DFT results

We ran HISS on the (010) monoclinic BaAgBiTe3 surface (#11) (4.5 Å film) and found that its CBM depth below vacuum is 3.26 eV.
We ran DFT-HSE06 on the (010) monoclinic AcLaS4 surface (#8) (12.9 Å film) and found that its CBM depth below vacuum is 2.36 eV.